Calculated properties

| Crystal | Symmetry | Functional | Remark | Mixing energy relative to InAlN₂ and ScAlN₂ in the P3m1 structure [meV/atom] |
|---|---|---|---|---|
| Al₃InSc₂N₆ | P31m | BLYP | doubtful: it includes the strain energy of another functional's geometry | -1.738 |